Calculated properties

| crystal | case | theory | remark | shortest interfacial S-Hf bond, adsorbate S to substrate Hf [angstrom] |
|---|---|---|---|---|
| EtSH adsorbed on amorphous HfO2 with 6.7 OH per nm² | adsorbed without dissociation, 0.84/nm² | r2SCAN+rVV10 | one small patch, and a learned potential made the glass | 2.97 |